LAK on r2SCAN geometries gives an O atom (bonded to 3 In and 1 Zn; 2.96 Å from the defect) at two interstitial H from a split H2 (charge 0; as one H on metal and a hydroxyl; the metals nearest to either H are In at 1.8 Å, Zn at 2.3 Å, Zn at 2.4 Å, In at 2.8 Å and In at 2.8 Å) in a-In-Zn-O (cation ratio In:Zn = 5:1) (remark: such values missed their lab check; a learned potential made the glass) an electric quadrupole coupling constant C_Q of the O-17 nucleus of 2.24 MHz. HSE06 hybrid DFT gives the Al_Hf–Al_Zr center in HZO (HfZrO4) in Pc (polar orthorhombic phase, Hf and Zr in alternate (001) planes, charge -1, spin 1/2, about C1 symmetry, nucleus: O with 1 Al at 1.99 Å, 1 Zr at 2.40 Å and 1 Hf at 2.42 Å, with the most spin) (remark: this charge is never the stable one) a PAW-sphere p spin population of the atom of 0.675 electrons. optB88-vdW//rev-vdW-DF2 predicts that the reaction Sc(Me-amd)Cp2* → Sc(CH3NC(CH3)NCH2)Cp2* + H* on Al/Sc-terminated Al3Sc(111) precovered with 10.3 Sc per nm² (2.03 nm² cell, Me-amd: N,N'-dimethylacetamidinate) (remark: the same calculation in rev-vdW-DF2 missed its lab check on clean surfaces' barriers; the clean surface was searched harder than the layer; it binds differently on the clean surface; further bonds break past the saddle) has a ΔΔE_TS (covered − clean, each vs. gas phase) of -3.97 eV. r2SCAN+rVV10 predicts that Cr on free-standing pristine 1L 1H-WSe2 under +2% biaxial strain (tensile) (as-landed position, N_sheet = 81 with PBC) has an energy of the highest occupied state referenced to the atom-side vacuum level of -4.14 eV and an energy of the lowest unoccupied state referenced to the atom-side vacuum level of -3.99 eV. DD-r2SCAN predicts that the Ga_Si–S_C center in 4H-silicon carbide in P6_3mc (ground-state configuration in each charge state) (remark: not checked against measurements) has a lowest principal elastic dipole moment at charge 0 (positive sign: defect expands the lattice) of 17.8 eV, an intermediate principal elastic dipole component, charge 0 (sign convention: positive = expansive) of 21.1 eV and a highest principal component of the elastic dipole tensor, P_max (charge state 0, positive for expansion of the host) of 22.6 eV. r2SCAN meta-GGA predicts that the Al_Ge–Si_Ge center in α-quartz germanium dioxide (charge -1, C1 symmetry, atom: the defect's Al, with 4 O as neighbours) has a single-atom spring constant k_max along the stiffest direction with all other atoms clamped of 32.6 eV/Å², a second-largest eigenvalue of the single-atom Hessian (all other atoms frozen) of 27.2 eV/Å² and a self-force constant along the softest principal axis with the rest of the lattice frozen of 26.6 eV/Å². r2SCAN meta-GGA predicts that the Li_Ga–H_i center in monoclinic gallium oxide (Ga site (4 × O, 1.84–1.87 Å), q = -1) (remark: such values missed their lab check) has an O 1s binding energy shift relative to defect-free bulk in the initial-state approximation (single atom 1.2 Å from the defect centre) of 0.55 eV, an O 1s binding energy shift relative to defect-free bulk in the initial-state approximation (single atom 2.1 Å from the defect centre) of -1.36 eV, an O 1s core-electron binding energy shift ΔCEBE referenced to defect-free bulk (initial-state model, mean of 2 atoms at a distance of 2.5 Å from the defect centre) of -1.78 eV, an O 1s core-electron binding energy shift ΔCEBE referenced to defect-free bulk (initial-state model, mean of 2 atoms at a distance of 2.7 Å from the defect centre) of -0.21 eV and an O 1s core-electron binding energy shift ΔCEBE referenced to defect-free bulk (initial-state model, mean of 2 atoms at a distance of 3.7 Å from the defect centre) of -0.17 eV. r2SCAN on r2SCAN+rVV10 geometries gives a Si atom (in Cl3Si; bonded to 3 Cl, and to Cu of the surface) of reacted SiCl4 (split into Cl3Si (on Cu) and Cl (on Cu)) on bare Cu(100) (coverage 0.99 per nm²) (remark: other products may be lower) a Bader effective charge of silicon in the ground state of 1.93 e, a Si Bader charge (core-hole state, incl. hole charge) of 1.26 e and a gain in QTAIM electron population of the adsorbate due to the core hole (exaggerates the charge transfer) of 0.95.